Simulation summary

Calculations on a neutral interstitial hydrogen atom in Ge2Si5C (space group Amm2) (relative to the pure elements, supercell of 32 atoms) with MACE-MPA-0 (machine-learned potential) yield a formation enthalpy of -0.43 eV. With r²SCAN+SOC, we obtain for a neutral Ba vacancy (16-fold site) in Ba4SrGaAl5 (space group P-6m2) (44-atom cell, from the pure elements) (remark: doubtful: it includes the strain energy of another functional's geometry) a formation enthalpy of 1.46 eV. With r²SCAN+SOC, we obtain for a neutral Se interstitial in NaAuPbSe2 (space group P-1) (30-atom cell, from the pure elements) (remark: doubtful: it includes the strain energy of another functional's geometry) a formation enthalpy of 0.94 eV. With PET-OMat-S (machine-learned potential), we obtain for a neutral gallium vacancy defect in SrAg3Ga (space group I4mm) (relative to the pure elements, supercell of 25 atoms) a formation enthalpy of 0.36 eV.